First-principles data

| crystal | system | method | remark | result |
|---|---|---|---|---|
| Ge(100)-(2×1)-H with singly H-terminated dimer atoms | reaction Ge-H* + MoO2Cl2 → Ge-Cl* + MoHO2Cl (ligand's swap with surface hydrogen), cell cross-section 1.28 nm² parallel to the surface | transition-state theory on r2SCAN+rVV10 | not checked against measurements; the products lie above the transition state | log rate (base 10, s⁻¹ per free site) with the gas at 1 Torr as the initial state, at 100 °C -5.6; log rate (base 10, s⁻¹ per free site) with the gas at 1 Torr as the initial state, at 200 °C -4.3; log rate (base 10, s⁻¹ per free site) with the gas at 1 Torr as the initial state, at 300 °C -3.4; log rate (base 10, s⁻¹ per free site) with the gas at 1 Torr as the initial state, at 400 °C -2.7; log10[k(100 °C)/s⁻¹], starting from the adsorbed state 0.5; log10[k(200 °C)/s⁻¹], starting from the adsorbed state 3.0 |
| amorphous InGaZnO4 with 6.9 OH per nm² | reaction O-Mg(C5H5)* + H2O → O-Mg(OH)* + CpH (co-reactant's ligand exchange; following O-H* + MgCp2 → O-Mg(C5H5)* + CpH; the grafted Mg is bonded to one O and one OH of the surface), 1.16 nm² cell | transition-state theory on rev-vdW-DF2//r2SCAN+rVV10 | r2SCAN+rVV10 missed its lab check on barriers; one patch of a glass that a learned potential made; the products lie above the transition state | log rate (base 10, s⁻¹ per free site) with the gas at 1 Torr as the initial state, at 400 °C 4.8; log10[k(100 °C)/s⁻¹], starting from the adsorbed state 7.3; log10[k(200 °C)/s⁻¹], starting from the adsorbed state 8.5; log10[k(300 °C)/s⁻¹], starting from the adsorbed state 9.3; log10[k(400 °C)/s⁻¹], starting from the adsorbed state 9.9 |
| Si(001) surface with a 2×1 surface unit cell and H termination | reaction SiCl2(g) + H* → SiHCl2* (insertion in a surface bond) at a surface Ge atom next to Si, cell cross-section 2.36 nm² parallel to the surface | transition-state theory on RPBE//r2SCAN+rVV10 | not checked against measurements | log rate (base 10, s⁻¹ per free site) with the gas at 1 Torr as the initial state, at 400 °C -4.8; log rate (base 10, s⁻¹ per free site) with the gas at 1 Torr as the initial state, at 600 °C -3.3; log rate (base 10, s⁻¹ per free site) with the gas at 1 Torr as the initial state, at 800 °C -2.3; log rate (base 10, s⁻¹ per free site) with the gas at 1 Torr as the initial state, at 1000 °C -1.6 |
| hydroxylated α-Al2O3(0001) with 15.3 bridging OH/nm² | reaction O-SiMe2(NMe2)* + H2O → O-SiMe2(OH)* + HNMe2 (co-reactant's ligand exchange; following O-H* + SiMe2(NMe2)2 → O-SiMe2(NMe2)* + HNMe2; the grafted Si is bonded to one O of the surface), cell cross-section 1.37 nm² parallel to the surface | transition-state theory on r2SCAN+rVV10 | this method missed its lab check on barriers | log rate (base 10, s⁻¹ per free site) with the gas at 1 Torr as the initial state, at 100 °C -12.0; log rate (base 10, s⁻¹ per free site) with the gas at 1 Torr as the initial state, at 200 °C -9.1; log rate (base 10, s⁻¹ per free site) with the gas at 1 Torr as the initial state, at 300 °C -7.3; log rate (base 10, s⁻¹ per free site) with the gas at 1 Torr as the initial state, at 400 °C -6.0; log10[k(100 °C)/s⁻¹], starting from the adsorbed state -9.9; log10[k(200 °C)/s⁻¹], starting from the adsorbed state -5.4 |
| H-passivated Si(001)-2×1, except at the reaction site, with a single subsurface P atom just below that site | reaction SiHCl3(g) → SiHCl2* + Cl* (dissociative adsorption) at the two atoms of one dimer (bare Si and bare Si), cell cross-section 2.36 nm² parallel to the surface | transition-state theory on r2SCAN+rVV10 | this method missed its lab check on barriers | log rate (base 10, s⁻¹ per free site) with the gas at 1 Torr as the initial state, at 400 °C 1.0; log rate (base 10, s⁻¹ per free site) with the gas at 1 Torr as the initial state, at 600 °C 1.0; log rate (base 10, s⁻¹ per free site) with the gas at 1 Torr as the initial state, at 800 °C 1.0; log rate (base 10, s⁻¹ per free site) with the gas at 1 Torr as the initial state, at 1000 °C 1.1; log10[k(400 °C)/s⁻¹], starting from the adsorbed state 9.5; log10[k(600 °C)/s⁻¹], starting from the adsorbed state 9.9 |
| (101)-oriented α-cristobalite SiO2 with 4.9 single surface silanol groups per square nanometer | etch step (*O)2HfF2 + HCl(g) → (*O)HfClF2···*OH (HCl adding across the Hf-O back bond; once the site has reacted with 1 HF; Hf in place of the reacting Si atom; the site also has a dative bond to *OH), computational cell spanning 1.63 nm² in the surface plane | transition-state theory on rev-vdW-DF2//r2SCAN+rVV10 | r2SCAN+rVV10 missed its lab check on barriers | log10 of the rate of passage through the TS in s⁻¹ per free site from the gas-phase reactant at 1 Torr and 250 °C 4.4; log10 of the rate of passage through the TS in s⁻¹ per free site from the gas-phase reactant at 1 Torr and 600 °C 3.8; log base 10 of the per-second reaction rate constant of the adsorbed species at 25 °C 10.1; log base 10 of the per-second reaction rate constant of the adsorbed species at 250 °C 11.1; log base 10 of the per-second reaction rate constant of the adsorbed species at 600 °C 11.6 |
| (100) HfF4 surface | ligand transfer F* + SiCl2(CH3)2 → Cl* + SiFCl(CH3)2, which hands Cl to a top Hf atom (originally bonded to 6 F), simulation cell with a 1.52 nm² cross-section parallel to the surface | transition-state theory on HSE06-D3(BJ)//r2SCAN+rVV10 | r2SCAN+rVV10 missed its lab check on barriers | lg(r/s⁻¹) per free surface site at 150 °C, starting from the gas at a pressure of 1 Torr -2.4; lg(r/s⁻¹) per free surface site at 250 °C, starting from the gas at a pressure of 1 Torr -2.0; lg(r/s⁻¹) per free surface site at 350 °C, starting from the gas at a pressure of 1 Torr -1.7; log10 of the kinetic constant in s⁻¹ for the adsorbed molecule passing over the barrier at 150 °C 0.0; log10 of the kinetic constant in s⁻¹ for the adsorbed molecule passing over the barrier at 250 °C 2.3; log10 of the kinetic constant in s⁻¹ for the adsorbed molecule passing over the barrier at 350 °C 3.8 |
| H/Si(001)-(2×1), H-covered everywhere but the reaction site | reaction SiHCl3(g) → SiCl3* + H* (dissociative adsorption) at neighbouring atoms of two dimers in one row (bare Si and bare Si), cell cross-section 2.36 nm² parallel to the surface | transition-state theory on rev-vdW-DF2//r2SCAN+rVV10 | r2SCAN+rVV10 missed its lab check on barriers | log rate (base 10, s⁻¹ per free site) with the gas at 1 Torr as the initial state, at 600 °C 4.1; log rate (base 10, s⁻¹ per free site) with the gas at 1 Torr as the initial state, at 800 °C 3.8; log rate (base 10, s⁻¹ per free site) with the gas at 1 Torr as the initial state, at 1000 °C 3.6 |
| β-Si3N4(0001) with 6.0 NH2 and 6.0 NH per nm² | etch step (*N)2(*NH)SiF + MeOH(g) → (*N)2SiF(OCH3)···*NH2 (MeOH adding across the Si-N back bond (to *NH)), 1.50 nm² cell | transition-state theory on RPBE//r2SCAN+rVV10 | r2SCAN+rVV10 missed its lab check on barriers | lg(r/s⁻¹) per free surface site at 25 °C, starting from the gas at a pressure of 1 Torr -35.0; lg(r/s⁻¹) per free surface site at 250 °C, starting from the gas at a pressure of 1 Torr -19.5; lg(r/s⁻¹) per free surface site at 600 °C, starting from the gas at a pressure of 1 Torr -11.1 |
| otherwise H-passivated GaN(0001) slab in which one In replaces the nearest like top-layer atom not bonded to the reactive site | reaction NH3(g) + CH3* → NH2* + CH4(g) (exchange with a surface group; the molecule's H atom bonds to the surface group's C atom, and the rest of the molecule stays on the surface) at a surface Ga atom, H adatoms at 0.75 per surface atom, one of them on an adjacent Ga, 1.05 nm² cell | transition-state theory on rev-vdW-DF2//r2SCAN+rVV10 | not checked against measurements | log rate (base 10, s⁻¹ per free site) with the gas at 1 Torr as the initial state, at 700 °C 3.1; log rate (base 10, s⁻¹ per free site) with the gas at 1 Torr as the initial state, at 900 °C 2.9; log rate (base 10, s⁻¹ per free site) with the gas at 1 Torr as the initial state, at 1100 °C 2.8; log10[k(700 °C)/s⁻¹], starting from the adsorbed state 5.9; log10[k(900 °C)/s⁻¹], starting from the adsorbed state 7.1; log10[k(1100 °C)/s⁻¹], starting from the adsorbed state 8.0 |
| hydroxylated monoclinic ZrO2(-111), with 4.5 bridging OH per nm² | reaction O-Hf(NEtMe)3* + H2O → O-Hf(NEtMe)2(OH)* + HNEtMe (co-reactant's ligand exchange; following O-H* + Hf(NEtMe)4 → O-Hf(NEtMe)3* + HNEtMe; the grafted Hf is bonded to two O of the surface), 1.33 nm² cell | transition-state theory on rev-vdW-DF2//r2SCAN+rVV10 | r2SCAN+rVV10 missed its lab check on barriers; a higher saddle may lie on the way; the barrier may be largely the molecule's release from another site | log rate (base 10, s⁻¹ per free site) with the gas at 1 Torr as the initial state, at 300 °C 2.4; log rate (base 10, s⁻¹ per free site) with the gas at 1 Torr as the initial state, at 400 °C 2.3; log10[k(100 °C)/s⁻¹], starting from the adsorbed state -0.3; log10[k(200 °C)/s⁻¹], starting from the adsorbed state 2.5; log10[k(300 °C)/s⁻¹], starting from the adsorbed state 4.3; log10[k(400 °C)/s⁻¹], starting from the adsorbed state 5.6 |
| bare c(4×4)β-reconstructed GaAs(001) surface | reaction SiH4(g) → SiH3* + H* (dissociative adsorption) at the two atoms of one dimer (bare As and bare As), dimer located midway along its block, lateral cell area 1.28 nm² | transition-state theory on r2SCAN+rVV10 | this method missed its lab check on barriers | log rate (base 10, s⁻¹ per free site) with the gas at 1 Torr as the initial state, at 400 °C -7.4; log rate (base 10, s⁻¹ per free site) with the gas at 1 Torr as the initial state, at 550 °C -5.4; log rate (base 10, s⁻¹ per free site) with the gas at 1 Torr as the initial state, at 700 °C -4.0; log10[k(400 °C)/s⁻¹], starting from the adsorbed state -0.1 |
| Cl-terminated Si(001)-(2×1) with one subsurface C atom directly below the reaction site | reaction GeH4(g) + Cl* → H* + GeH3Cl(g) (exchange with a surface group; the two bonds swap partners) at a surface Si atom, cell cross-section 2.36 nm² parallel to the surface | transition-state theory on HSE06-D3(BJ)//r2SCAN+rVV10 | not checked against measurements | log rate (base 10, s⁻¹ per free site) with the gas at 1 Torr as the initial state, at 400 °C -7.7; log rate (base 10, s⁻¹ per free site) with the gas at 1 Torr as the initial state, at 600 °C -5.3; log rate (base 10, s⁻¹ per free site) with the gas at 1 Torr as the initial state, at 800 °C -3.7; log rate (base 10, s⁻¹ per free site) with the gas at 1 Torr as the initial state, at 1000 °C -2.6; log10[k(400 °C)/s⁻¹], starting from the adsorbed state -0.3 |
| clean Si(001)-2×1, with one Sb atom in the nearest like top site that isn't bonded to the site | reaction Si2H6(g) → Si2H5* + H* (dissociative adsorption) at the two atoms of one dimer (bare Si and bare Si), 2.36 nm² cell | transition-state theory on RPBE//r2SCAN+rVV10 | r2SCAN+rVV10 missed its lab check on barriers | log rate (base 10, s⁻¹ per free site) with the gas at 1 Torr as the initial state, at 400 °C -1.8; log rate (base 10, s⁻¹ per free site) with the gas at 1 Torr as the initial state, at 600 °C -1.1; log rate (base 10, s⁻¹ per free site) with the gas at 1 Torr as the initial state, at 800 °C -0.6; log rate (base 10, s⁻¹ per free site) with the gas at 1 Torr as the initial state, at 1000 °C -0.2 |
| fluorinated monoclinic HfO2(-111) surface at a F coverage of 18.3 nm⁻² | etch step *HfF4 + HF(g) → *HfF4-F + H (on 1 O) (HF splitting its H-F bond), initial Hf site coordination: 3 O at 1.96/1.98/2.22 Å + 4 F at 2.01/2.05/2.14/2.34 Å, A_cell = 1.31 nm² | transition-state theory on RPBE//r2SCAN+rVV10 | not checked against measurements; the surface is metastable, as it has a lower form | lg(r/s⁻¹) per free surface site at 25 °C, starting from the gas at a pressure of 1 Torr -21.9; lg(r/s⁻¹) per free surface site at 250 °C, starting from the gas at a pressure of 1 Torr -11.7; lg(r/s⁻¹) per free surface site at 600 °C, starting from the gas at a pressure of 1 Torr -6.1 |
| clean Si(001)-2×1, with one Sn atom in the nearest like top site that isn't bonded to the site | reaction SiH3CH3(g) → SiH2CH3* + H* (dissociative adsorption) at the two atoms of one dimer (bare Si and bare Si), 2.36 nm² cell | transition-state theory on rev-vdW-DF2//r2SCAN+rVV10 | r2SCAN+rVV10 missed its lab check on barriers | log rate (base 10, s⁻¹ per free site) with the gas at 1 Torr as the initial state, at 400 °C 2.4; log rate (base 10, s⁻¹ per free site) with the gas at 1 Torr as the initial state, at 600 °C 2.3; log rate (base 10, s⁻¹ per free site) with the gas at 1 Torr as the initial state, at 800 °C 2.3; log rate (base 10, s⁻¹ per free site) with the gas at 1 Torr as the initial state, at 1000 °C 2.4; log10[k(400 °C)/s⁻¹], starting from the adsorbed state 9.0; log10[k(600 °C)/s⁻¹], starting from the adsorbed state 9.7 |
| (111) CaF2 surface | ligand transfer F* + HBr → Br* + HF, which hands Br to a top Ca atom (originally bonded to 7 F), simulation cell with a 1.52 nm² cross-section parallel to the surface | transition-state theory on rev-vdW-DF2//r2SCAN+rVV10 | r2SCAN+rVV10 missed its lab check on barriers; a barrierless path may exist; a higher saddle may lie on the way; the products lie above the transition state; the saddle covers only a later part of the step | lg(r/s⁻¹) per free surface site at 150 °C, starting from the gas at a pressure of 1 Torr 3.8; lg(r/s⁻¹) per free surface site at 250 °C, starting from the gas at a pressure of 1 Torr 3.5; lg(r/s⁻¹) per free surface site at 350 °C, starting from the gas at a pressure of 1 Torr 3.3; log10 of the rate constant in reciprocal seconds for surmounting the barrier from the start of the path, at 150 °C 10.9; log10 of the rate constant in reciprocal seconds for surmounting the barrier from the start of the path, at 250 °C 11.2; log10 of the rate constant in reciprocal seconds for surmounting the barrier from the start of the path, at 350 °C 11.4 |
| monolayer MoS2, with one top S in 16 missing | etch step SF6(g) → F (on 3 Mo) + SF5 (near the surface, with no covalent bond to it), where the SF5 is held as an anion (SF6 breaking its S-F bond), computational cell spanning 1.40 nm² in the surface plane | transition-state theory on r2SCAN+rVV10 | not checked against measurements | log10 of the rate of passage through the TS in s⁻¹ per free site from the gas-phase reactant at 1 Torr and 25 °C -6.9; log10 of the rate of passage through the TS in s⁻¹ per free site from the gas-phase reactant at 1 Torr and 250 °C -2.5; log10 of the rate of passage through the TS in s⁻¹ per free site from the gas-phase reactant at 1 Torr and 600 °C 0.2; log base 10 of the per-second reaction rate constant of the adsorbed species at 25 °C -1.2; log base 10 of the per-second reaction rate constant of the adsorbed species at 250 °C 5.0; log base 10 of the per-second reaction rate constant of the adsorbed species at 600 °C 8.4 |
| fluorinated wurtzite ZnO(10-10), with 11.9 F per nm² | ligand transfer F* + GaCl3 → Cl* + GaFCl2, which hands Cl to a top Zn atom (originally bonded to 4 F and 1 O), 1.34 nm² cell | transition-state theory on HSE06-D3(BJ)//r2SCAN+rVV10 | r2SCAN+rVV10 missed its lab check on barriers; a higher saddle may lie on the way; a lower path may exist; a surface atom is also pulled from its site; the barrier may be largely the molecule's release from another site; the products lie above the transition state; the surface is metastable, as it has a lower form | lg(r/s⁻¹) per free surface site at 350 °C, starting from the gas at a pressure of 1 Torr 4.4; log10 of the kinetic constant in s⁻¹ for the adsorbed molecule passing over the barrier at 150 °C 5.7; log10 of the kinetic constant in s⁻¹ for the adsorbed molecule passing over the barrier at 250 °C 7.2; log10 of the kinetic constant in s⁻¹ for the adsorbed molecule passing over the barrier at 350 °C 8.3 |
| GaN(0001), with OH on three in four of the top Ga atoms and H2O on the rest | reaction O-H* + MoO2Cl2 → O-MoO2Cl* + HCl (first ligand exchange), cell cross-section 1.05 nm² parallel to the surface | transition-state theory on RPBE//r2SCAN+rVV10 | r2SCAN+rVV10 missed its lab check on barriers; a higher saddle may lie on the way; a lower path may exist; other bonds change too; the polar slab has an unscreened field | log rate (base 10, s⁻¹ per free site) with the gas at 1 Torr as the initial state, at 100 °C -26.4; log rate (base 10, s⁻¹ per free site) with the gas at 1 Torr as the initial state, at 200 °C -20.9; log rate (base 10, s⁻¹ per free site) with the gas at 1 Torr as the initial state, at 300 °C -17.3; log rate (base 10, s⁻¹ per free site) with the gas at 1 Torr as the initial state, at 400 °C -14.7 |